Simulation summary

Calculations on AuAsO2 in C2/m, #12 with GGA-PBEsol yield a volume per atom of 14.7 Å³ per atom.
With r2SCAN meta-GGA, we obtain for Ru in Fm-3m, #225 (-1% biaxial strain in the (111) plane) a unit cell dimension a of 3.767 Å, a ρ_calc of 12.56 g/cm³, a mean NN distance of 2.650 Å, a shortest Ru–neighbor distance in the first coordination shell of 2.650 Å, a longest center-to-vertex distance in the Ru coordination polyhedron of 2.677 Å and a strain along the (111) plane normal of 0.535 %. Experiment gives unstrained Ru (hcp, P63/mmc) a density of 12.2 g/cm³ (293 K).
With sX-LDA, we obtain for Bi2Al2Te3S3 in Pm, #6 a calculated E_g^dir of 0.808 eV.
With r2SCAN meta-GGA, we obtain for Mg2Pd6B in Fm-3m (+1.5% uniaxial strain along [110]) a density of states within about 0.2 eV of the Fermi energy of 0.289 states/eV per atom, a strain-induced change in total energy of 1.500 meV per atom and a uniaxial normal stress (compression negative) of 2.174 GPa.
Calculations on the Co-Cu compound CoCu7 in Fm-3m, #225 with PET-OMat-S (machine-learned potential) (remark: not the ground state) yield a polycrystalline P-wave velocity of 4.923 km s⁻¹, a polycrystalline transverse sound velocity of 2.426 km s⁻¹ and a Debye temperature from elastic constants of 357.5 K.
With GGA-PBEsol, we obtain for Cd3ZnS3Se in Amm2, #38 a calculated energy gap of 0.73 eV.
Calculations on YScSe2O6F2 in Pm, #6 (+1.6% biaxial strain in the (010) plane, other dimensions held) with HSE06 hybrid DFT yield a calculated energy gap of 5.33 eV.
Calculations on the chromium bismuth oxide CrBiO3 in Pm-3m, #221 with r2SCAN meta-GGA (remark: not the ground state) yield a magnetization M of 0.60 μ_B/atom. Measurements on CrBiO3 (C2/c) find a saturation moment per atom of 0.01 μB (in a saturating field, approximate weak net moment of antiferromagnet, below 120 K).